crystal & symmetry & method & result & expt. \\
\hline
anatase titanium dioxide & - & DFT (r2SCAN) & calculated least direct gap 2.87 eV & smallest direct gap 3.5 eV (anatase) \\
BaSr3Ti2Ge2O12 & P4/mmm & hybrid DFT (HSE06) & calculated least direct gap 3.35 eV; calculated band gap with spin-orbit coupling 2.95 eV & - \\